Calculated properties

| compound | symmetry | method | r2SCAN gap without the coupling [eV] |
|---|---|---|---|
| oxammite ((NH₄)₂C₂O₄·H₂O) | - | r²SCAN | 3.78 |
| quartz-type BPO₄ | - | r²SCAN | 8.07 |
| Sr2(CN2)Cl2 | C2/m | r²SCAN | 4.76 |
| SrLaReN4 | P21/m | r²SCAN | 2.61 |
| rubidium potassium gallium arsenide Rb₂KGaAs₂ | Ibam | r²SCAN | 0.96 |
| lithium silver iodide LiAgI₂ | P3m1 | r²SCAN | 2.72 |
| cesium aluminum oxide CsAlO₂ | Fd-3m | r²SCAN | 5.36 |
| C6H14N2O10 | P-1 | r²SCAN | 2.88 |